Calculated properties

Ta0.476V1.524C in P-3m1, trigonal, random solid solution
functional: DFT (r2SCAN)
enthalpy of formation: -0.6 eV per atom

La2Ni2In in Pbam, orthorhombic, Rh at infinite dilution
functional: DFT (r2SCAN)
remark: it replaces Ni; with a chemical potential of -0.35 eV for the replaced atom
enthalpy of dissolution of the solute from its elemental form: -1.25 eV

MgZn2F6 in P42/mnm, tetragonal, (001) facet, terminated by ZnF2 over MgF2, from the bulk band edges
functional: DFT (r2SCAN)
ionisation energy: 7.7 eV

MgSn5Te6 in C2/m, monoclinic, (131) facet, terminated by Te over MgSn5Te4
functional: r2SCAN+rVV10
vertical relaxation of surface tellurium (negative towards the centre of the slab): -0.10 angstrom

Sr2ZnP2 in Ibam, P vacancy, in the growth that favours it most
functional: r2SCAN+rVV10 with HSE06 band edges
remark: further charges may be stable
energy of defect formation with the Fermi level at the gap centre: 0.97 eV

Fe2O2(TeO3) in P21/c, monoclinic, (001) facet, terminated by O over O and Fe
functional: r2SCAN+U
surface energy σ: 1.0 J m-2

strontium chromate (SrCrO4) in I41/a, tetragonal, point defect V_Cr
functional: hybrid DFT (HSE06)
donor level (+/0) above Ev: 2.92 eV
donor level (+/0) below Ec: 0.93 eV
acceptor level (0/-) above Ev: 3.68 eV
acceptor level (0/-) below Ec: 0.17 eV

AuAlSe2 in Ibam, orthorhombic, point defect H_i
functional: DD-RSH-CAM
remark: further charges may be stable
transition level (+/-) above Ev: 1.01 eV
transition level (+/-) below Ec: 1.47 eV